We ran RPBE//rev-vdW-DF2 on the conversion of surface-bound Me-amd and NH3 into surface-bound HMe-amd and NH2 on ruthenium (10-15) (HMe-amd: N,N'-dimethylacetamidine, Me-amd: N,N'-dimethylacetamidinate) and found that its activation barrier from the separately adsorbed reactants is 1.01 eV.
When the surface reaction MoCl2* + H* ⟶ MoCl* + HCl* on the Mo(111) slab is calculated with RPBE//rev-vdW-DF2 (remark: only an estimate, as no saddle converged; a reactant or product has no intact minimum), the activation barrier from the separately adsorbed reactants is 3.23 eV.